## gaseous TeMe(NCO), name: (isocyanato)(methyl)tellurium
ωB97X-D3(BJ) results
Te–C distance (center to ligand): 2.112 Å
interatomic distance d(Te-N): 2.014 Å
∠C–Te–N: 92 °